gaseous BF(NH2) (name: amidofluoroboron) was studied in ωB97X-D3(BJ), where its charge on the B atom from Hirshfeld population analysis (HPA) equals 0.16 e, its charge on the F atom from Hirshfeld population analysis (HPA) equals -0.16 e, its Hirshfeld group charge q(NH2) of the amido ligand equals 0.00 e, its Hirshfeld N<sub>α</sub> − N<sub>β</sub> for the B atom equals 0.81, its Hirshfeld N<sub>α</sub> − N<sub>β</sub> for the F atom equals 0.09 and its Hirshfeld spin population of the amido group equals 0.10.
In<sub>Si</sub> in 4H-SiC (4H polytype, charge 0, spin 1/2, on the hexagonal site of Si, about C1 symmetry, nucleus: C with 3 Si at 1.85 to 1.86 Å and 1 In at 2.18 Å, with the most spin) was studied in r2SCAN on HSE06 geometries, where its spin density integrated over the atom's Voronoi cell equals 0.252 electrons.
Within r2SCAN+rVV10, the reaction Ru(EtCp)(dmpd) → C14H19Ru* + H* (by C-H scission; Ru(EtCp)(dmpd) = (2,4-dimethylpentadienyl)(ethylcyclopentadienyl)ruthenium) on clean (0001) facet of Ru (1.01 nm² of surface per supercell) (remark: this method missed its lab check on barriers; a lower path may exist; crowded by its periodic images; the adsorbed molecule has a nearly broken bond) is found to have an activation energy E<sub>a</sub> referenced to the adsorbed state of 1.58 eV.
An O atom (bonded to 1 In, 1 Ga and 1 Zn; 2.77 Å from the defect) at interstitial H (charge -1; as H on metal; nearest metals In at 1.7 Å, Ga at 2.9 Å, In at 2.9 Å, Ga at 3.4 Å and Ga at 3.5 Å) in reduced-density amorphous InGaZnO<sub>4</sub> (ρ = 5.53 g cm⁻³) was studied in HSE06 on r2SCAN geometries (remark: such values missed their lab check; a learned potential made the glass; usually not the lowest form at this charge; includes a lasting rearrangement of the glass), where its ¹⁷O C_Q equals 5.07 MHz.